DFT results

Formula; System; Method; Remark; log10 kb (s⁻¹ per site, unit coverages) at 300 °C
the reaction NH3* + F* → NH2* + HF* on Ru(0001) precovered with 11.8 F per nm²; 1.02 nm² cell; harmonic transition-state theory on optB88-vdW//rev-vdW-DF2; "the same calculation in rev-vdW-DF2 missed its lab check on clean surfaces' barriers; an adsorbed state may be short-lived"; 5.2